DFT results

Compound	Theory	Remark	Diffuson thermal conductivity (Allen-Feldman) at 300 K [W/(m K)]	α(300 K) [mm²/s]
amorphous IZO (In:Zn = 91:9)	r2SCAN+rVV10	a learned potential made the glass; this method failed its lab check; its conductivities tend to be low	0.835	0.332